Computed values

Mn₂CoSn in F-43m, cubic by r2SCAN meta-GGA => wavenumber of the lowest-lying optical phonon at the Brillouin zone centre (negative if imaginary) 142.7 cm-1
In₃AlSbAs₃ in Pmm2, orthorhombic, fixed In₃AlSbP₃ cell by r2SCAN meta-GGA => wavenumber of the lowest-lying optical phonon at the Brillouin zone centre (negative if imaginary) 45.08 cm-1
Hf2Ir2BiSb in P-4m2 by DFT-LDA => wavenumber of the lowest-lying optical phonon at the Brillouin zone centre (negative if imaginary) 93.06 cm-1
CaZn2In in P4/mmm by r2SCAN meta-GGA => wavenumber of the lowest-lying optical phonon at the Brillouin zone centre (negative if imaginary) 42.43 cm-1
zinc-blende MgTe, +0.8% [001] uniaxial strain by r2SCAN meta-GGA => wavenumber of the lowest-lying optical phonon at the Brillouin zone centre (negative if imaginary) 237.5 cm-1, average κL at 300 K 19.59 W/(m K), lattice thermal conductivity perpendicular to the c axis at 300 K 19.41 W/(m K), lattice contribution to the c-axis thermal conductivity at 300 K 19.94 W/(m K), average lattice thermal conductivity of the isotopically pure crystal at 300 K 20.81 W/(m K)
RbNaMg₂Sb₂ in P4mm, tetragonal by SG4 => wavenumber of the lowest-lying optical phonon at the Brillouin zone centre (negative if imaginary) 66.27 cm-1
IrSbP in P21/c, +3% biaxial strain in the (001) plane, other dimensions held by r2SCAN meta-GGA => wavenumber of the lowest-lying optical phonon at the Brillouin zone centre (negative if imaginary) 97.60 cm-1
In4P3Sb in Amm2 by r2SCAN meta-GGA => wavenumber of the lowest-lying optical phonon at the Brillouin zone centre (negative if imaginary) 37.56 cm-1, average κL at 300 K 16.75 W/(m K), average lattice thermal conductivity of the isotopically pure crystal at 300 K 16.82 W/(m K)